- anosovite-type tantalum(V) nitride, titanium interstitial: HSE06 hybrid DFT (remark: a lower state may be missing; this method missed its lab check on levels) zero phonon line (hole capture at charge +3) 1.37 eV, relaxation energy (hole capture at charge +3) 0.75 eV, mean phonon energy (hole capture at charge +3) 53 meV, lower bound on the Huang Rhys factor (hole capture at charge +3) 14.2, classical barrier to nonradiative capture (hole capture at charge +3) 0.13 eV, emission peak if radiative (hole capture at charge +3) 0.62 eV
- gas-phase reaction Rh(CH2CHCH2)(CO)2 → Rh(CO)2 + CH2CHCH2: RPBE//PBE0-D3(BJ) (remark: not checked against measurements) reaction enthalpy at 298 K 265.4 kJ/mol
- bare Ru(0001), reaction Ru(tmm)(CO)3 → Ru(tmm)(CO)2* + CO* (Ru(tmm)(CO)3 = tricarbonyl(trimethylenemethane)ruthenium) at a full inhibitor layer of butylamine (bound by BuNH2 → C4H10N* + ½ H2; 2.5 per nm²), 1.57 nm² cell, gas at 10 Pa: transition-state theory on r2SCAN+rVV10 (remark: not checked against measurements; from a constrained structure, not a true saddle; the inhibitors move aside, over an unknown barrier; the rate leaves out the wait in a deeper state, so may be far too fast; the top may be a constrained point on the way into the layer; with estimated vibrations) log10 of the net rate per site in s⁻¹, ignoring competing reactions (150 °C) -4.2, log10 of the net rate per site in s⁻¹, ignoring competing reactions (250 °C) -3.6, log10 of the net rate per site in s⁻¹, ignoring competing reactions (350 °C) -3.1
- clean iridium (111) surface, reaction ZnEt2 → ZnEt* + Et* (dissociative adsorption), 1.02 nm² surface cell: rev-vdW-DF2//r2SCAN+rVV10 (remark: not checked against measurements) reaction energy (from the separated reactants to the product) -2.39 eV, reaction energy (from the separated reactants to the product, at the best site found) -2.46 eV
- fcc Al(100) with 15.7 O atoms per nm², deposited at random and annealed, mean of 2 samples, 128 Å² surface cell: LAK + Boltzmann transport (remark: the same calculation in r2SCAN missed its lab check) diffuseness 1 - p of electron scattering (share of drift momentum lost, 0 if specular) 0.635, added resistivity times thickness per surface of a thick film 7.36 μΩ cm nm
- Ir_5/ZnO(10-10) (wurtzite, bare surface), lowest-energy structure found, unreacted with the surface: r2SCAN+rVV10 (remark: this method missed its lab check; a larger cell may hold a lower, longer shape; rests on an intact structure that is metastable against reacting with the surface; the flat form isn't level) binding energy per atom against isolated adatoms (positive if bound) 2.25 eV, energy to detach one atom as an isolated adatom 2.96 eV, energy per atom relative to the bulk metal 2.57 eV, binding energy per atom against free atoms (positive if bound) 5.01 eV, energy to split into adsorbed clusters of 3 and 2 atoms 3.07 eV
- bare TiN(100) surface, Cl atom (in ClMoO2; bonded to Mo, and to Ti of the surface) of the adsorbed product of the step MoO2Cl2 → MoO2Cl* + Cl*, adsorption density 0.86 nm⁻²: PBEsol ΔSCF on r2SCAN+rVV10 geometries (remark: not checked against measurements; the product may have lower forms) core-level Cl 2p3/2 binding-energy shift (relative to Cl bonded to Mo in gaseous MoO2Cl2, after adding the adsorbate-free surface's work function) -4.17 eV
- titanium disilicide [Fddd, #70], phosphorus interstitial, lattice parameters ordered a < b < c: GGA-PBEsol (remark: not checked against measurements; a host atom left its site as it relaxed) formation energy relative to that of P's most stable site (extreme Ti-rich limit, where a native defect costs no energy) 3.51 eV, formation energy relative to that of P's most stable site (extreme Si-rich limit, where a native defect costs no energy) 1.75 eV, formation energy relative to that of P's most stable site (chemical potentials midway between their two extremes) 2.63 eV
- Pt_Si defect 1.4 Å beneath the Si-terminated MnP-type RhSi(011) surface, c > a > b cell setting, Pt does not stay on the site when relaxed: r2SCAN+rVV10 on rescaled rev-vdW-DF2 geometries (remark: the same calculation in rev-vdW-DF2 missed its lab check on pure metals) substitution energy (Pt taken from solid Pt, Si returned to solid Si) 2.58 eV, segregation energy (from the like site 4.2 Å deep, negative if this site is favored) -0.64 eV
- first-order saddle point on the gas-phase ligand-exchange pathway from HfCl4 + SiH2I2 to HfCl3I + SiH2ClI, reaction path with spin multiplicity 1: ωB97X-D3(BJ) Hf-Cl distance (breaking bond) 2.58 Å, Hf-Cl Mayer bond order (breaking bond) 0.53, Si-I distance (breaking bond) 2.74 Å, Si-I Mayer bond order (breaking bond) 0.63, Hf-I distance (forming bond) 2.80 Å, Hf-I Mayer bond order (forming bond) 0.72
- otherwise H-terminated Si(110), reaction PH3(g) → PH2* + H* (dissociative adsorption) at two top atoms that surface each other across a trough (bare Si and bare Si), 1.25 nm² surface cell: r2SCAN+rVV10 (remark: this method missed its lab check on barriers; no saddle was found; the barrier from the intact adsorbed state is unknown) activation barrier (from the start of the path) 0.00 eV
- gas-phase formation of CH3N(CH3)SiH2SiH3 and SiH4 from SiH3N(CH3)2 and Si2H6 by silylation: ωB97X-D3(BJ) Si-Si distance (new bond in the first product) 2.33 Å, Si-Si Mayer bond order (new bond in the first product) 0.94, Hirshfeld charge on the Si at the reaction site in the first product 0.26 e, Si-H distance (new bond in the second product) 1.48 Å, Si-H Mayer bond order (new bond in the second product) 0.96, Hirshfeld charge on the Si in the second product 0.29 e
- amorphous phase of In-Ga-Zn-O with 4:1:1 cation stoichiometry, In atom (bonded to 6 O; 3.95 Å from the defect) at interstitial H (charge -1; as H on metal; nearest metals In at 1.9 Å, Zn at 2.0 Å, In at 2.0 Å, Ga at 3.2 Å and In at 3.5 Å): r2SCAN meta-GGA (remark: such values missed their lab check, which had only other elements; a learned potential made the glass; usually not the lowest form at this charge) quadrupole coupling C_Q of ¹¹⁵In 173 MHz, field-gradient asymmetry η 0.26
- intermediate in the gas-phase ligand-exchange reaction IrF6 + SiH2I2 → IrF5I + SiH2FI, quartet, whose only reacting bonds are the old Ir-F and the new Si-F: ωB97M-V//ωB97X-D3(BJ) (remark: not checked against measurements; strong spin-orbit coupling is left out) enthalpy at 298 K relative to the separated reactants -113.7 kJ/mol
- neutral aqueous hydrolysis of In(OH)2(H2O)–OIn(OH)2(H2O) (a cluster mimicking In2O3) at the In–O bond, +3 explicit H2O, pure H2O, hydrolysis: r2SCAN-D4/SMD//B3LYP-D4 (remark: this method missed its lab check; includes the metal's uptake of water; the metal may hold too few waters; forms with a further bridge, which can be much lower, were left out) Gibbs energy of the reactant complex relative to the separated reactants (25 °C) -50.9 kJ/mol, Gibbs energy of the transition state relative to the separated reactants (In-O breaks, 25 °C) -12.9 kJ/mol, Gibbs energy of the product complex relative to the separated reactants (25 °C) -16.2 kJ/mol
- the aqueous cleavage of the Si-N bond of Si(OSiH3)3-NHSiH3 (a cluster model of silicon oxynitride) by acid hydrolysis with H3O⁺, 3 further explicit waters, etchant at 1 mol/L, associative path: ωB97M-V/SMD//B3LYP-D4 (remark: this method missed its lab check; the change with temperature is unreliable; ωB97M-V's Si-N barriers are far below those from measured etch rates) Gibbs energy barrier at 80 °C (largest rise from the reactants or any minimum reached first) 64.3 kJ/mol, log10 of the Eyring rate per bond in s⁻¹ (80 °C, 1 mol/L of etchant) 3.4, Gibbs energy barrier at 160 °C (largest rise from the reactants or any minimum reached first) 80.2 kJ/mol, log10 of the Eyring rate per bond in s⁻¹ (160 °C, 1 mol/L of etchant) 3.3
- non-crystalline SiO2 with 4.1 surface OH groups per square nanometer, MoO2Br2 adsorbed on a full inhibitor layer of (dimethylamino)trimethylsilane (bound by SiMe3(NMe2) + H* → SiC3H9* + C2H7N; 2.8 per nm²), 1.45 nm² supercell: r2SCAN+rVV10 (remark: one patch of a glass that a learned potential made; the slab has a lower form) shortest distance from the molecule's Mo to an inhibitor's H 3.23 Å, height of the precursor's Mo above the undisturbed layer's top heavy atom 0.7 Å, net Bader charge of the adsorbed molecule -0.01 e
- Mo(110) surface reaction step MoCl5(s) + AlH3(s) → AlH3Cl(s) + MoCl4(s), with (s) denoting an adsorbed surface species: harmonic transition-state theory on r2SCAN+rVV10//rev-vdW-DF2 (remark: the same calculation in rev-vdW-DF2 missed its lab check on barriers; a bond is so stretched that an adsorbate may be little more than its pieces; only an estimate, as no saddle converged) log10 of the backward rate constant in s⁻¹ (300 °C, per site at unit coverages) -0.2
- adsorbed SiF layer on the Si-terminated (210) surface of HfSi (lattice constants b < c < a), surface cell area 1.07 nm²: rev-vdW-DF2 work function (15.0 per nm²) 6.91 eV, mean Bader charge per adsorbate (15.0 per nm²) -0.17 e
- pristine copper (111) substrate, C atom (bonded to 3 H and O; one of 4 alike) of intact adsorbed Hf(OMe)4, adsorption density 1.14 nm⁻²: r2SCAN+rVV10 shortest bond length C-H 1.09 Å, longest bond length C-H 1.10 Å, bond length C-O 1.40 Å, height above the adsorbate-free surface's top heavy atom 3.6 Å
- a free-standing (011) film of 12 cation layers cut from non-polar orthorhombic (Pbcn) Hf0.5Zr0.5O2, indexed on a 4.9 × 5.7 × 5.2 Å cell, Hf and Zr in alternate planes, bare: r2SCAN+rVV10 (remark: not checked against measurements) mean bond length in cation layer 1 (counted from the face with the higher vacuum level) 2.015 Å, mean bond length in cation layer 2 (counted from the face with the higher vacuum level) 2.066 Å, mean bond length in cation layer 3 (counted from the face with the higher vacuum level) 2.094 Å, mean bond length in cation layer 4 (counted from the face with the higher vacuum level) 2.086 Å, mean bond length in cation layer 5 (counted from the face with the higher vacuum level) 2.086 Å, mean bond length in cation layer 6 (counted from the face with the higher vacuum level) 2.089 Å
- parallel bilayer of PtSe2 sliding from AbC AbC to AbC BcA stacking, sites labeled bottom to top, uppercase for anions and lowercase for cations: r2SCAN+rVV10 (remark: not checked against measurements) interlayer binding energy (in AbC AbC stacking) 20.04 meV/Å², sliding barrier (out of AbC AbC stacking) 31.52 meV per unit cell, sliding barrier per area (out of AbC AbC stacking) 2.677 meV/Å², sliding barrier (out of AbC BcA stacking) 13.49 meV per unit cell, peak interlayer shear stress (out of AbC AbC stacking) 645 MPa
- otherwise bare (10-10) surface of β-Si3N4 with 9.1 Cl adatoms per nm², 1.32 nm² surface cell: r2SCAN+rVV10 (remark: a rebuilt layer, which a real surface needn't reach; from a provisional projection) mean ICOHP of the intact back bonds to Si before the modification (surface N bonded to 1 Cl of the added atoms) -10.63 eV, mean ICOHP of the intact back bonds to Si after the modification (surface N bonded to 1 Cl of the added atoms) -8.22 eV
- C2H5(ads) → CH3CH(ads) + H(ads) on Ni-terminated δ-Ni2Si(100) (axes b < a < c): rev-vdW-DF2 (remark: this method missed its lab check) activation barrier from the adsorbed reactant 0.67 eV
- α-germanium telluride, nitrogen interstitial: r2SCAN+rVV10 with HSE06 band edges (remark: a charge may not be stable; a lower state may be missing; a further charge may be stable; this method missed its lab check) lowest stable charge -3 e
- an adlayer of atomic I on Al-terminated γ-TiAl(110), 1.37 nm² cell: rev-vdW-DF2 (remark: may be far too high, as forms that rebuild the surface were set aside) work function (8.8 per nm²) 5.25 eV, mean Bader charge per adsorbate (8.8 per nm²) -0.62 e
- gaseous Cu(Me-amd), 10 Pa in 100 Pa of N2, Me-amd: N,N'-dimethylacetamidinate: ωB97M(2)//PBE0-D3(BJ) (remark: not checked against measurements) log10 of the equilibrium fraction of formula units that are monomers (100 °C) -23.7, log10 of the equilibrium fraction of formula units that are monomers (200 °C) -17.1, log10 of the equilibrium fraction of formula units that are monomers (300 °C) -12.8, log10 of the equilibrium fraction of formula units that are monomers (400 °C) -9.7
- amorphous phase of In-Ga-Zn-O with 3:2:1 cation stoichiometry, O atom (neighbours Ga at 1.90 Å (which has 4 O), In at 2.14 Å (5 O), In at 2.19 Å (6 O); 3.43 Å from the defect) at an O vacancy (charge +1; the missing O was bonded to 1 In, 1 Ga and 2 Zn; nearest metals Ga at 1.9 Å, Zn at 2.2 Å, Zn at 2.2 Å, In at 2.4 Å and In at 3.5 Å): HSE06 on r2SCAN geometries (remark: not checked against measurements; a learned potential made the glass; it may ionize in a larger cell; this form is never the stable one in HSE06) isotropic ¹⁷O hyperfine coupling -73.0 MHz, principal ¹⁷O hyperfine value (smallest in size) -58.0 MHz, principal ¹⁷O hyperfine value (middle in size) -59.0 MHz, principal ¹⁷O hyperfine value (largest in size) -102 MHz
- amorphous phase of In-Ga-Zn-O with 1:3:6 cation stoichiometry, O atom (bonded to 2 Ga and 2 Zn; 2.78 Å from the defect) at interstitial H (charge -1; as a hydroxyl; nearest metals Zn at 2.5 Å, Zn at 2.6 Å, Zn at 2.7 Å, Ga at 2.8 Å and Ga at 2.8 Å): r2SCAN meta-GGA (remark: not checked against measurements; a learned potential made the glass; metals trap two of the electrons, and in HSE06 such forms are almost never as stable as charge +1; without the cell's charged background, about 0.2 eV higher per unit of positive charge; with the core hole its sign may differ) initial-state O 1s binding-energy shift (relative to its element's mean in the defect-free film) 0.69 eV, initial-state O 1s binding-energy shift (relative to the same atom without the defect) 0.05 eV
- gaseous ReO2(NMe2)⁻, anion of: (dimethylamido)dioxorhenium: ωB97M-V//ωB97X-D3(BJ) ground-state spin multiplicity 2
- zirconium nitride [Fm-3m, #225], free-standing (100) nanofilm (thickness 0.46 nm), thickness of 2 atomic planes: RPBE on rescaled r2SCAN geometries (remark: not checked against measurements) excess energy over the bulk crystal (0 K) 0.404 eV/atom, excess energy per nominal surface area (0 K) 1.22 J/m²
- gaseous SI⁻, singlet, anion of: sulfur monoiodide: ωB97X-D3(BJ) Hirshfeld charge on the S atom -0.67 e, Hirshfeld charge on the I atom -0.33 e